## titanium monoaluminide in #164, 2 + 2 superlattice
r²SCAN results
bulk resistivity × MFP, c direction: 31.97 10⁻¹⁶ Ω m²

## D022 NbGa₃, on the lattice of NbAl3
PBEsol results
remark: doubtful
bulk resistivity × MFP, c direction: 37.45 10⁻¹⁶ Ω m²

## α-titanium in #194
PBEsol results
bulk resistivity × MFP, c direction: 9.787 10⁻¹⁶ Ω m²

## δ-tungsten monocarbide, at 5 GPa
PBEsol results
bulk resistivity × MFP, c direction: 27.38 10⁻¹⁶ Ω m²

## alpha-Ta2C in P-3m1, -3.6% biaxial strain in the (0001) plane
r²SCAN results
bulk resistivity × MFP, c direction: 21.58 10⁻¹⁶ Ω m²
energy relative to the unstrained structure: 71.33 meV atom⁻¹
average in-plane normal stress (+ tensile, − compressive): -24.33 GPa

## Mo₃Ru₂Al in #123, on the lattice of Ta3Ru2Al
PBEsol results
bulk resistivity × MFP, c direction: 41.83 10⁻¹⁶ Ω m²

## LaPt₅ in #191
PBEsol results
bulk resistivity × MFP, c direction: 7.131 10⁻¹⁶ Ω m²